DFT results

crystal & space group & system & method & result \\
\hline
ordered Mn2Ga0.5Al2.5 & C2/m & (100)-oriented surface, thickness t = 5.9 Å & PBEsol+DMFT & largest lasting moment of a d shell in the paramagnet 3.578 μB; largest instantaneous moment of a d shell 3.698 μB \\
ScSiSe3 & R-3 & 2D slab, 4-layer & rVV10 & electron affinity 5.0 eV \\
NaAg2Cl3 & I4/mmm & Br substituting for Cl (next to 5 Ag and 1 Na), 1 in 15 & hybrid DFT (HSE06) & substitution energy 0.2 eV \\
WMoSi2 & P4mm & (110) surface, 13.4 Å film & optB86b-vdW & work function 4.6 eV \\